Simulation summary

## tetragonal Ag2CdGeTe4 (I-4, tetragonal), neutral silver-site vacancy (site 1 of 2), cell size N_atoms = 32
LDA results
theoretical energy gap between occupied and unoccupied states: 0.000 eV

## orthorhombic MoCo5Pt6 (Immm, orthorhombic)
r²SCAN results
remark: doubtful
DOS within ~0.4 eV of EF: 0.720 states/eV per atom
spin polarisation near the Fermi level: -41.33 %
maximum local spin moment: 2.108 μB

## monoclinic In5N3P2 (Cm, monoclinic), lead at the indium position (site 3 of 5), 1 out of 15
AM05 results
DOS within ~0.4 eV of EF: 0.118 states/eV per atom

## rhombohedral ScSiSe3 (R-3, rhombohedral), atomically thin sheet, 4-layer-thick film
r²SCAN results
theoretical VBM–CBM gap: 1.50 eV

## monoclinic CuGaOS (P2_1/c, monoclinic)
rMS-RPBEl results
remark: doubtful: it includes the strain energy of another functional's geometry
formation energy from the elements: -0.82 eV/atom

## (010) monoclinic Na2Li2NpO5 surface (Cm, monoclinic), 9.0 Å thick layer
GGA-PBEsol results
surface energy γ: 0.51 J/m²

## rutile germanium oxide
r²SCAN+rVV10 results
theoretical largest eigenvalue gap in the neighborhood of the Fermi level: 2.392 eV
theoretical energy gap between occupied and unoccupied states: 2.392 eV
experiment: band gap 4.68 eV (rutile)

## trigonal BaMgZn2Al2 (P-3m1, trigonal), gallium at the zinc position, 1 out of 8
r²SCAN results
substitution energy E_sub: -0.24 eV

## (110) monoclinic NaPSe3 surface (C2/m, monoclinic), 12.0 Å thick layer
PBEsol+D3(BJ) results
CBM depth below vacuum: 4.18 eV

## Fe5Co2Pt2Ni (P4mm), (110) surface, 7.6 Å film
HSE results
remark: doubtful
spin polarisation near the Fermi level: -22.63 %

## (11-20) rhombohedral SrAl surface (R-3m, rhombohedral), 8.9 Å thick layer
GGA-PBEsol results
DOS within ~0.2 eV of EF: 1.081 states/eV per atom

## monoclinic HfZrPtSe6 (Cm, monoclinic), atomically thin sheet, 1 monolayer
LDA results
valence band maximum below the vacuum level: 5.53 eV

## monoclinic Ga5Al2N5P2 (Cm, monoclinic)
GGA-PBEsol results
formation energy from the elements: -0.57 eV/atom

## (10-10) trigonal Ca2CdO3 surface (P-3m1, trigonal), 8.8 Å thick layer
HSEsol results
remark: doubtful: it includes the strain energy of another functional's geometry
surface energy γ: 1.94 J/m²

## orthorhombic Ca6Pd5Ag (Cmmm, orthorhombic), neutral palladium-site vacancy (site 3 of 3), vs. pure elements, 36 atoms/cell
HSE results
remark: doubtful: it includes the strain energy of another functional's geometry
defect formation energy: 1.46 eV

## monoclinic ordered Sc0.875Ga0.125N (C2/m, monoclinic), oxygen at the nitrogen position (site 2 of 4), 1 out of 24
HSE results
remark: doubtful: it includes the strain energy of another functional's geometry
substitution energy E_sub: -3.01 eV

## NbPt5Pd2 (I4/mmm), neutral Pt vacancy (next to 4 Nb and 8 Pt), 32-atom cell
r²SCAN results
average outward relaxation of the first-neighbor shell around the defect: -0.068 Å
maximum host-atom displacement Δr_max: 0.073 Å

## MgCd4S3Te2 (I-4m2)
PET-OMat-S+D3(BJ) (machine-learned potential) results
stiffness matrix element C44: 18.67 GPa
Poisson's ratio from the Hill-averaged bulk and shear moduli: 0.371
polycrystalline P-wave velocity: 3.762 km s⁻¹
shear sound speed (polycrystalline): 1.702 km s⁻¹
elastic-constant Debye temperature TD: 187.3 K

## (001) cubic MgTi4O8 surface (F-43m, cubic), 12.6 Å thick layer
HSE results
remark: doubtful: it includes the strain energy of another functional's geometry
surface energy γ: 0.62 J/m²

## Cu2SnCl6 (R-3), sheet, 1 layer
rVV10 results
valence band maximum below the vacuum level: 6.18 eV

## (11-20) rhombohedral Mg2Pd4AuBi surface (R-3m, rhombohedral), 11.3 Å thick layer
r²SCAN results
DOS within ~0.2 eV of EF: 0.432 states/eV per atom

## Bi2CuO4 (P4/ncc)
WC results
remark: not the ground state; doubtful: the moment doesn't fit the electron count, so bands are partly filled on this k-mesh
maximum local spin moment: 0.499 μB
experiment: ordered moment 0.63 μB (for Cu, very low temperature)

## rhombohedral La2Co3Ir (R-3m, rhombohedral)
PBEsol+SOC results
DOS within ~0.4 eV of EF: 1.452 states/eV per atom

## (100) tetragonal Cs2ZnSnTe4 surface (I-42m, tetragonal), 13.5 Å thick layer
r²SCAN results
theoretical minimum direct band gap: 1.482 eV

## YPd4Zn8 (C2/m), neutral Pd vacancy (site 2 of 2), 26-atom cell, from the pure elements
LDA results
remark: doubtful: it includes the strain energy of another functional's geometry
defect formation energy: 2.62 eV

## (100) tetragonal CsNa2CuS2 surface (I4/mmm, tetragonal), 4.9 Å thick layer
r²SCAN results
remark: doubtful: it includes the strain energy of another functional's geometry
surface energy γ: 0.35 J/m²

## LaPSe (Pnma)
PET-OMAD-S+D3(BJ) (machine-learned potential) results
bulk modulus: 53 GPa

## trigonal Ba2CaRuFe2O9 (P-3m1, trigonal)
PBEsol+U results
DOS within ~0.4 eV of EF: 0.377 states/eV per atom
spin polarisation near the Fermi level: 59.33 %
maximum local spin moment: 4.068 μB

## orthorhombic Hf3Ti2NbCoSb2 (Amm2, orthorhombic)
r²SCAN results
DOS within ~0.4 eV of EF: 0.672 states/eV per atom
Hill-averaged shear modulus GH: 75.84 GPa
E_Hill: 192.6 GPa
energy of mixing ΔE_mix (reference states: Hf3Ti3CoSb2 and Hf3Nb3CoSb2, both in space group P-62m): -4.443 meV atom⁻¹
Poisson's ratio from the Hill-averaged bulk and shear moduli: 0.270
polycrystalline P-wave velocity: 4.916 km s⁻¹

## (001) monoclinic RuBiAs surface (P2_1/c, monoclinic), 9.0 Å thick layer
GGA-PBEsol results
surface energy γ: 1.05 J/m²

## trigonal Sc4InGa3N8 (P3m1, trigonal), neutral gallium-site vacancy (site 2 of 3), vs. pure elements, 48 atoms/cell
SevenNet-0 (machine-learned potential) results
remark: doubtful: the cells may differ in a second way, such as a distortion that only some of them made, so their differences needn't come from the stated change
defect formation energy: 4.41 eV

## cubic Fr2NaTlCl6 (Fm-3m, cubic)
GGA-PBEsol results
Poisson's ratio from the Hill-averaged bulk and shear moduli: 0.273